Computed values

Q: What does ωB97M-V/C-PCM//B3LYP-D4 give for the aqueous cleavage of the Si-O bond of Si(OH)2-O in the ring Si(OH)2O(SiH2O)4 (a cluster model of SiO2) by HO2⁻ (keeping its O-O bond) (with 3 extra explicit water molecules and 1 M etchant, via an associative route) (remark: this method missed its lab check)?
A: The Gibbs energy of the reactant complex relative to the separated reactants (25 °C) is -24.0 kJ/mol, the Gibbs energy of the first transition state relative to the separated reactants (Si-O forms, 25 °C) is 12.4 kJ/mol, the Gibbs energy of the intermediate relative to the separated reactants (adduct, 25 °C) is -18.3 kJ/mol, the Gibbs energy of the second transition state relative to the separated reactants (Si-O breaks, 25 °C) is 30.6 kJ/mol and the Gibbs energy of the product complex relative to the separated reactants (25 °C) is -6.1 kJ/mol.